Computed values

Task: estimate the HSE06@PBE result for a two-dimensional crystal of ordered W0.5Mo0.5S2.
Answer: electron affinity (EA) 3.60 eV

Task: estimate the PBE+D3 result for ZnTe in P63mc.
Answer: calculated electronic band gap 1.27 eV
Experimentally, ZnTe (sphalerite, F-43m) has a band gap of 2.25 eV (at Γ).